β-Si3N4(0001) with 6.0 Cl and 6.0 NH per nm², etch step (*N)2(*NH)SiCl + HF(g) + H2O(g) → (*N)2(*NH)SiF + HCl(g) + H2O(g) (HF replacing Cl, with H2O as the proton's relay), 1.50 nm² cell by HSE06-D3(BJ)//r2SCAN+rVV10 with a CCSD(T) cluster correction (remark: not checked against measurements) → co-adsorption energy of the two reactant molecules (negative if bound) -0.55 eV, energy of the separated products relative to the separated reactants -0.56 eV, E(adsorbed products) − E(separated reactants) -1.13 eV, energy change on desorption of both gaseous product molecules 0.57 eV
monoclinic-phase ZrO2(-111) after hydroxylation, with 2.3 nm⁻² terminal OH, 2.3 nm⁻² bridging OH and 2.3 nm⁻² H2O, etch step *Zr + *OH + HF(g) + NH3(g) → *Zr-F + H2O(g) + NH3(g) (HF turning OH into H2O, with NH3 as the proton's relay), simulation box with 1.33 nm² in-plane area by HSE06-D3(BJ)//r2SCAN+rVV10 (remark: not checked against measurements) → co-adsorption energy of the two reactant molecules (negative if bound) -2.10 eV, energy of the separated products relative to the separated reactants -0.23 eV, overall reaction energy at the best site identified (reactants and products both separated) -0.47 eV
hydroxylated bixbyite Y2O3(111), with 3.1 bridging OH per nm², etch step *Y + *OH + HCl(g) + H2O(g) → *Y-Cl + H2O(g) + H2O(g) (HCl turning OH into H2O, with H2O as the proton's relay), periodic surface cell, 1.94 nm² in area by rev-vdW-DF2//r2SCAN+rVV10 (remark: not checked against measurements) → co-adsorption energy of both molecules before reaction (negative if bound) -0.92 eV, net reaction energy including product desorption, relative to the separated reactants -0.99 eV, reaction energy to the adsorbed products, referenced to the separated reactants, excluding desorption -2.49 eV, energy required to desorb both product molecules into the gas phase 1.50 eV
CH3-functionalized silicon (111) with a single Si-CH3 bond at each outermost atom, etch step (*Si)3Si(CH3) + HF(g) + HF(g) → (*Si)3SiF + CH4(g) + HF(g) (HF replacing CH3, with a second HF as the proton's relay), simulation box with 1.15 nm² in-plane area by rev-vdW-DF2//r2SCAN+rVV10 (remark: not checked against measurements) → co-adsorption energy of the two reactant molecules (negative if bound) -0.47 eV, energy of the separated products relative to the separated reactants -1.35 eV, E(adsorbed products) − E(separated reactants) -1.78 eV, energy change on desorption of both gaseous product molecules 0.42 eV